Calculated properties

Task: estimate the optB88-vdW//rev-vdW-DF2 result for the reaction CH2NH* → CH2N* + H* on Si-terminated TiSi(210) (axes b < c < a) (remark: not checked against measurements).
Answer: reaction energy E_rxn, non-interacting separate adsorbates -0.39 eV

Task: estimate the r2SCAN meta-GGA result for an O atom (bonded to 3 In; 3.04 Å from the defect) at an O vacancy holding one H (charge +1; as H on metal; the missing O was bonded to 3 In; nearest metals In at 1.9 Å, In at 2.3 Å, In at 2.4 Å, In at 3.4 Å and In at 4.0 Å) in amorphous-phase In2O3 (remark: not checked against measurements; a learned potential made the glass; without the cell's charged background, about 0.2 eV higher per unit of positive charge; with the core hole its sign may differ).
Answer: initial-state ΔBE(O 1s) vs. the O mean in the defect-free film -0.07 eV and initial-state O 1s core-level binding energy shift relative to the same atom in the defect-free structure 0.03 eV

Task: estimate the HSE06 on r2SCAN+rVV10 geometries result for a free-standing α-Ga2O3(01-12) slab (corundum, R-3c) with 3 cation layers (pristine surface, indexed using lattice parameters 5.0, 5.0 and 13.4 Å) (remark: this method missed its lab check; the k-mesh can miss a band edge).
Answer: E_vac − E_VBM(bulk) on the side with the higher vacuum level 9.31 eV and bulk-based ionization potential (IP) of the surface with lower E_vac 7.81 eV

Q: What does r2SCAN meta-GGA give for a Ga atom (bonded to 4 O; 3.96 Å from the defect) at an O vacancy (charge +2; the missing O was bonded to 2 In and 1 Ga; nearest metals In at 1.9 Å, In at 2.5 Å, Ga at 2.7 Å, Ga at 3.4 Å and In at 3.8 Å) in low-density a-InGaZnO4 (ρ = 4.75 g/cm³) (remark: not checked against measurements; a learned potential made the glass; without the cell's charged background, about 0.2 eV higher per unit of positive charge; with the core hole its sign may differ)?
A: The initial-state ΔBE(Ga 1s) vs. the Ga mean in the defect-free film is 0.53 eV and the initial-state Ga 1s core-level binding energy shift relative to the same atom in the defect-free structure is 0.33 eV.

Task: estimate the ωB97M-V//ωB97X-D3(BJ) result for the gas-phase dissociative ionization e⁻ + C2F3I → C2F3⁺ + I + 2 e⁻ (parent molecule: trifluoroiodoethylene) (remark: a ground state's spin is unsure).
Answer: thermodynamic threshold energy at 0 K 12.74 eV

Task: estimate the optB88-vdW//rev-vdW-DF2 result for CHC adsorbed on N/Ti-terminated TiN(100) (supercell area of 1.07 nm²) (remark: not checked against measurements; at best metastable in rev-vdW-DF2).
Answer: mean formation energy per adsorbate at 10.2 per nm², against CH4(g) and H2(g) 4.45 eV

Task: estimate the r2SCAN meta-GGA result for a freestanding (0001) thin film (t = 1.07 nm) of Ru [P63/mmc] (5-atomic-layer slab, ordered Cl adsorption on the top side at a coverage of 7.9 × 10¹⁴ atoms/cm², conduction along [1-100] at 300 K) (remark: not checked against measurements; the adsorbed atoms are so close that they probably repel and overlap).
Answer: ballistic conductance per width G/W at -0.2 eV relative to the Fermi level 18.3 G₀/nm, ballistic conductance per width G/W at -0.1 eV relative to the Fermi level 19.3 G₀/nm, ballistic conductance per width G/W at +0.1 eV relative to the Fermi level 20.3 G₀/nm and ballistic conductance per width G/W at +0.2 eV relative to the Fermi level 20.8 G₀/nm

Task: estimate the RPBE result for interstitial C at the asymmetric Σ51 (1 -4 0)/(-10 -2 7) GB (48.9°) in bcc Mo (site ranked 2 of 123 by stability with a machine-learned interatomic potential (1 = most stable), 0.81 solute atoms/nm²) (remark: not checked against measurements).
Answer: energy change on moving the solute from its most stable site in bulk Mo to this site (negative if bound) -2.01 eV

Task: estimate the RPA+rSE@PBEsol//r2SCAN+rVV10 result for HfCl4* on m-HfO2(001) fluorinated with 7.6 bridging F per nm² (0.95 intact molecules per nm²) (remark: not checked against measurements; one of several forms of this termination; the surface is metastable, as it has a lower form).
Answer: Ead (negative values indicate attraction to the surface) -2.61 eV

Q: What does optB88-vdW//rev-vdW-DF2 give for the dissociation of adsorbed CH3CH(CH3)OH into adsorbed CH3CH(CH3)O and H on Rh(111) (remark: the same calculation in rev-vdW-DF2 missed its lab check)?
A: The activation barrier relative to the adsorbed reactant is 0.84 eV and the transition-state energy referenced to the vapor-phase reactant is -0.06 eV.

Q: What does r2SCAN+rVV10 give for the reaction O-H* + Ru(tmm)(CO)3 → O-Ru(CO)3(tmm·H)* (Ru(tmm)(CO)3 = tricarbonyl(trimethylenemethane)ruthenium) at a full inhibitor layer of pivalic acid (bound by tBuCOOH + OH* → C5H9O2* + H2O; 2.8 per nm²), less one molecule per cell, on a-SiO2 (4.1 OH/nm²) (surface cell area 1.45 nm²) (remark: not checked against measurements; an unconfirmed saddle; one patch of a glass that a learned potential made; the slab has a lower form)?
A: The transition-state energy referenced to the reactants at infinite separation is 0.91 eV, the Ea from the adsorbed state is 1.63 eV and the increase in TS energy caused by the inhibitor, relative to the uninhibited surface, each at its best site is 0.74 eV.

Q: What does r2SCAN with semicore states give for an O atom (bonded to 1 Ga and 3 Zn at 1.87 to 2.06 Å) in non-crystalline In–Ga–Zn oxide with [In]:[Ga]:[Zn] = 1:1:4 (defect-free quenched configuration #4) (remark: such values missed their lab check; a learned potential made the glass)?
A: The C_Q(¹⁷O) is -3.35 MHz.

Q: What does BEEF-vdW on rev-vdW-DF2 geometries give for an ordered monolayer of the aminosilane C8H21NSi (O-H* + R-SiMe2(NMe2) → O-SiMe2R* + HNMe2, R = butyl) on hydroxylated α-Al2O3(0001), with 15.3 bridging OH per nm² (2.04 molecules per nm², 2 per cell) (remark: this kind of calculation missed its lab check; such changes were mostly too negative)?
A: The work function shift ΔΦ on coating (vacuum-level step, excluding band bending) is 0.36 eV.

Q: What does RPBE give for Al5/Pt(111) (most stable structure located, not reacted with the substrate) (remark: the same calculation in r2SCAN+rVV10 missed its lab check; a larger cell may hold a lower, longer shape; rests on an intact structure that is metastable against reacting with the surface)?
A: The E_(N−1) + E1 − EN (adsorbed clusters and isolated adatom) is -0.21 eV.

Q: What does r2SCAN meta-GGA give for the fluorine–nitrogen complex (F_O–N_O) in sinoite (Si2N2O) (q = 0) (remark: such values missed their lab check)?
A: The initial-state N 1s BE shift vs. pristine bulk (one atom, 1.6 Å from defect center) is -2.39 eV, the initial-state N 1s BE shift vs. the perfect crystal (avg. of 2 atoms, 2.3 Å from defect center) is 0.02 eV, the initial-state N 1s BE shift vs. the perfect crystal (avg. of 2 atoms, 2.6 Å from defect center) is 0.34 eV, the initial-state N 1s BE shift vs. the perfect crystal (avg. of 2 atoms, 3.4 Å from defect center) is -0.36 eV, the initial-state N 1s BE shift vs. the perfect crystal (avg. of 2 atoms, 3.7 Å from defect center) is 0.46 eV and the initial-state N 1s BE shift vs. the perfect crystal (avg. of 2 atoms, 3.8 Å from defect center) is -0.35 eV.

Q: What does HSE06 hybrid DFT give for oxygen-vacancy-assisted migration of oxygen-site nitrogen in rocksalt MgO (path: the lowest for long-range travel, charge +1) (remark: a rival form or path lies close; not checked against measurements)?
A: The pressure derivative of the migration barrier, dE_m/dP is 3.2 Å³, the strain derivative of the migration barrier for biaxial strain in the (001) plane (tensile positive), minimum over orientations is -107 meV/%, the strain derivative of the migration barrier for biaxial strain in the (001) plane (tensile positive), maximum over orientations is -14 meV/%, the min. dE_m/dε over orientations (uniaxial stress ∥ [110], tensile ε > 0) is -184 meV/% and the maximum strain derivative of the migration barrier over orientations, uniaxial stress along [110] (tensile strain positive) is 82 meV/%.

Task: estimate the rev-vdW-DF2 result for AP-stacked bilayer PtSe2 along the sliding path from AbC AcB to AbC BaC (at 8 GPa vertical pressure, sites listed from the bottom up, capitals for anions) (remark: the same calculation in r2SCAN+rVV10 missed its lab check; sensitive to the choice of valence shells).
Answer: width of a shear stacking boundary according to the Frenkel-Kontorova model 1.50 nm

Q: What does r2SCAN meta-GGA give for the Ti_Al-H_i pair in Al [Fm-3m] (cell with 108 lattice sites, defect–defect distance 1.80 Å, 3 bridging host atoms, H 3-fold coordinated to Al)?
A: The change in relaxation volume upon pair formation is -0.5 Å³, the largest shift in position of any host atom is 0.13 Å, the q_Bader(Ti) is 0.97 e, the minimum Ti-Al distance is 2.81 Å, the offset Δr(Ti) from the lattice site is 0.02 Å and the q_Bader(H) is -1.12 e.

Task: estimate the r2SCAN meta-GGA result for an extra Li atom in amorphous Zr2Al2O7 (charge +1, mean over cells) (remark: a learned potential made the glass).
Answer: Bader charge on the lithium (Li) atom at the migration transition state 0.87 e, M_tot at the migration TS 0 Bohr magnetons, NN distance of Li (migration transition state, TS) 1.72 Å and network deformation energy of the glass in the activated state of the diffusion hop 1.73 eV

Q: What does RPBE on rescaled r2SCAN geometries give for a freestanding (110) thin film (t = 0.63 nm) of AlRu [Pm-3m] (3 atomic layers thick, top surface covered by an ordered fluorine overlayer at 7.9 atoms nm⁻²) (remark: not checked against measurements)?
A: The fluorine adsorption energy ΔE_ads per adatom (referenced to ½ F2, negative if favorable, without zero-point correction) is -3.27 eV.

Task: estimate the rev-vdW-DF2 result for the reaction CH3F* → CH3* + F* on Mo/N-terminated β-Mo2N(001) (remark: not checked against measurements).
Answer: reaction energy E_rxn, non-interacting separate adsorbates -1.88 eV

Q: What does r2SCAN ΔSCF on r2SCAN+rVV10 geometries give for a surface W atom (bonded to 10 W, and to C of the adsorbate; level with the adsorbate-free surface's top heavy atom) beside intact adsorbed aniline on clean W(110) surface (coverage = 0.88/nm2) (remark: its lab check passed, but had no case like this)?
A: The W 4f7/2 core-level binding energy relative to EF (calibrated against one experimental peak) is 31.17 eV, the W 4f7/2 binding energy shift relative to the substrate peak is -0.22 eV, the initial-state W 4f7/2 chemical shift referenced to the substrate signal is -0.10 eV and the final-state contribution to the W 4f7/2 core-level shift relative to the substrate peak is -0.12 eV.

Q: What does r2SCAN meta-GGA give for a Ga atom (bonded to 5 O; 2.55 Å from the defect) at interstitial H (charge +1; as a hydroxyl; nearest metals Ga at 2.4 Å, In at 2.4 Å, Ga at 2.6 Å, Ga at 2.6 Å and In at 2.8 Å) in a-In-Ga-O (cation ratio In:Ga = 2:1) (remark: such values missed their lab check; a learned potential made the glass; includes a lasting rearrangement of the glass)?
A: The C_Q(⁷¹Ga) is -24.2 MHz and the asymmetry ηQ of the quadrupole coupling tensor is 0.19.

Q: What does ωB97M-V//ωB97X-D3(BJ) give for the gas-phase dissociation InH(NMe3) → InH + NMe3 (remark: not checked against measurements)?
A: The ΔE_diss(0 K) is 0.52 eV.